TASK predicts that H_i in the interface region of Al2O3 on In-terminated InP(001) (0.3 Å into the InP from interface 2, the lower cation-terminated (001) face of InP against Al2O3, bonded to 1 O at charge +1, bonded to 1 O at charge -1) (remark: one site in one model; shallow levels aren't counted; includes a wider rearrangement of the stack; the H stays a proton, with its electrons on the stack's own atoms) has a stable charge with the Fermi level at the VBM of InP of 1 e and a stable charge with the Fermi level at the CBM of InP of 0.00 e.